Computed values

We ran r²SCAN on a Ga atom (bonded to 4 O; 2.86 Å from the defect) at interstitial H (charge -1; as a hydroxyl; nearest metals Ga at 2.3 Å, Ga at 2.5 Å, In at 2.7 Å, In at 2.9 Å and Ga at 2.9 Å) in amorphous InGaZnO<sub>4</sub> generated with a cooling rate of 3 K/ps (remark: such values missed their lab check; a learned potential made the glass; it may ionize in a larger cell; metals trap two of the electrons, and in HSE06 such forms are almost never as stable as charge +1; includes a lasting rearrangement of the glass) and found that its gallium-71 quadrupolar coupling C_Q is 21.7 MHz and its electric field gradient asymmetry parameter is 0.37.
We ran r²SCAN on a Ga atom (bonded to 4 O; 3.07 Å from the defect) at an O vacancy holding two H (charge +2; as one H on metal and a hydroxyl; the missing O was bonded to 3 Ga; nearest metals Ga at 1.6 Å, Ga at 2.0 Å, Ga at 2.7 Å, Ga at 3.4 Å and Ga at 3.4 Å) in amorphous Ga-Zn oxide (Ga:Zn = 2:1) (remark: such values missed their lab check; a learned potential made the glass; includes a lasting rearrangement of the glass) and found that its gallium-71 quadrupolar coupling C_Q is 20.7 MHz and its electric field gradient asymmetry parameter is 0.65.
When a Ga atom (bonded to 4 O at 1.84 to 1.92 Å) in amorphous oxide of In and Ga in the atomic ratio 2:1 (pristine, quenched model 2) is calculated with LAK on r2SCAN geometries (remark: such values missed their lab check; a learned potential made the glass), the gallium-71 quadrupolar coupling C_Q is 13.7 MHz.
When a Ga atom (bonded to 4 O; 3.54 Å from the defect) at an O vacancy holding one H (charge +1; as H on metal; the missing O was bonded to 3 Ga; nearest metals Ga at 1.7 Å, Ga at 1.8 Å, Ga at 2.2 Å, Ga at 3.5 Å and Ga at 3.5 Å) in amorphous Ga-Zn oxide (Ga:Zn = 5:1) is calculated with LAK on r2SCAN geometries (remark: such values missed their lab check; a learned potential made the glass), the gallium-71 quadrupolar coupling C_Q is -18.8 MHz.
When a Ga atom (bonded to 5 O; 3.49 Å from the defect) at an O vacancy (charge 0; the missing O was bonded to 3 Ga; nearest metals Ga at 1.5 Å, Ga at 1.7 Å, Ga at 2.2 Å, Ga at 3.3 Å and Ga at 3.5 Å) in non-crystalline Ga<sub>2</sub>O<sub>3</sub> is calculated with r²SCAN (remark: such values missed their lab check; a learned potential made the glass), the gallium-71 quadrupolar coupling C_Q is -13.3 MHz and the electric field gradient asymmetry parameter is 0.54.
When a Ga atom (bonded to 4 O; 3.57 Å from the defect) at interstitial H (charge -1; as H on metal; nearest metals Zn at 1.7 Å, Zn at 1.7 Å, Ga at 2.8 Å, Ga at 3.0 Å and Ga at 3.4 Å) in amorphous In-Ga-Zn oxide (In:Ga:Zn = 1:3:2) is calculated with LAK on r2SCAN geometries (remark: such values missed their lab check; a learned potential made the glass; usually not the lowest form at this charge; the sign means little, as η is near 1), the gallium-71 quadrupolar coupling C_Q is 12.6 MHz.
When a Ga atom (neighbours O at 1.79, 1.84 and 1.86 Å; H at 1.65 Å; nearest metal Zn at 2.98 Å; 1.65 Å from the defect) at an O vacancy holding one H (charge +1; as H on metal; the missing O was bonded to 2 Ga and 1 Zn; nearest metals Ga at 1.8 Å, Zn at 1.9 Å, Zn at 2.5 Å, Ga at 3.2 Å and Zn at 3.6 Å) in amorphous Ga-Zn oxide (Ga:Zn = 1:2) is calculated with HSE06 on r2SCAN geometries (remark: such values missed their lab check; a learned potential made the glass; includes a lasting rearrangement of the glass), the gallium-71 quadrupolar coupling C_Q is -9.2 MHz and the electric field gradient asymmetry parameter is 0.88.
When a Ga atom (bonded to 4 O; 3.60 Å from the defect) at an O vacancy (charge 0; the missing O was bonded to 3 Ga; nearest metals Ga at 1.4 Å, Ga at 1.5 Å, Ga at 2.3 Å, Ga at 2.7 Å and Ga at 3.4 Å) in amorphous oxide of In and Ga in the atomic ratio 1:5 is calculated with HSE06 on r2SCAN geometries (remark: such values missed their lab check; a learned potential made the glass; includes a lasting rearrangement of the glass), the gallium-71 quadrupolar coupling C_Q is -15.7 MHz.
We ran HSE06 on r2SCAN geometries on a Ga atom (bonded to 4 O; 3.04 Å from the defect) at interstitial H (charge -1; as H on metal; nearest metals Ga at 1.7 Å, Zn at 1.7 Å, In at 3.0 Å, Ga at 3.0 Å and In at 3.2 Å) in amorphous In-Ga-Zn oxide (In:Ga:Zn = 2:2:1) (remark: such values missed their lab check; a learned potential made the glass; usually not the lowest form at this charge; includes a lasting rearrangement of the glass) and found that its gallium-71 quadrupolar coupling C_Q is -19.0 MHz.
When a Ga atom (bonded to 4 O at 1.84 to 1.85 Å) in amorphous oxide of In and Ga in the atomic ratio 1:1 (pristine, quenched model 4) is calculated with r2SCAN with semicore states (remark: such values missed their lab check; a learned potential made the glass), the gallium-71 quadrupolar coupling C_Q is -10.5 MHz.
We ran HSE06 on r2SCAN geometries on a Ga atom (with a share of the trapped electrons; neighbours O at 2.01, 2.04, 2.05 and 2.13 Å; nearest metal Zn at 2.69 Å; 1.56 Å from the defect) at an O vacancy (charge 0; the missing O was bonded to 2 Ga and 1 Zn; nearest metals Zn at 1.5 Å, Ga at 1.6 Å, Ga at 2.3 Å, Ga at 2.5 Å and Ga at 3.4 Å) in amorphous oxide with a metal composition of In:Ga:Zn = 2:1:1 (remark: such values missed their lab check; a learned potential made the glass) and found that its gallium-71 quadrupolar coupling C_Q is -13.1 MHz and its electric field gradient asymmetry parameter is 0.47.
We ran r²SCAN on a Ga atom (bonded to 4 O at 1.83 to 1.86 Å) (the higher in coupling of 2 such) in amorphous oxide with a metal composition of In:Ga:Zn = 2:3:1 (pristine, quenched model 1) (remark: such values missed their lab check; a learned potential made the glass) and found that its gallium-71 quadrupolar coupling C_Q is 10.5 MHz and its electric field gradient asymmetry parameter is 0.36.
When a Ga atom (bonded to 4 O; to 5 O without the defect; 2.28 Å from the defect) at an O vacancy holding one H (charge +1; as H on metal; the missing O was bonded to 2 In, 1 Ga and 1 Zn; nearest metals In at 2.0 Å, In at 2.2 Å, Ga at 2.3 Å, Zn at 2.9 Å and Ga at 3.3 Å) in amorphous In-Ga-Zn oxide (In:Ga:Zn = 3:1:2) is calculated with HSE06 on r2SCAN geometries (remark: such values missed their lab check; a learned potential made the glass), the gallium-71 quadrupolar coupling C_Q is 13.1 MHz.